First-principles data

L12 HfPt3 in Pm-3m by WC+SOC → DOS within ~0.2 eV of E<sub>F</sub> 0.070 states/eV per atom
rhombohedral CoWF<sub>6</sub> in No. 148 by PBEsol → DOS within ~0.2 eV of E<sub>F</sub> 0.734 states/eV per atom, spin polarization around the Fermi energy -100 %, max. atomic spin moment m<sub>s</sub> 2.361 μB
trigonal Hf<sub>2</sub>TaSe<sub>4</sub>Te<sub>2</sub> in No. 156, uniaxially strained by -0.5% along [1-100] by r2SCAN+D3(BJ) → DOS within ~0.2 eV of E<sub>F</sub> 0.348 states/eV per atom, energy relative to the unstrained structure 0.196 meV/atom, uniaxial stress (+ tensile, − compressive) -0.499 GPa
HfPtCu2 in P4/mmm by SCAN → DOS within ~0.2 eV of E<sub>F</sub> 0.829 states/eV per atom